DFT-PBEsol run on Y4CNS2 in P-3m1, neutral vacancy on the nitrogen sublattice (V_N), 32-atom cell, from the pure elements finished: ΔE_f = 4.43 eV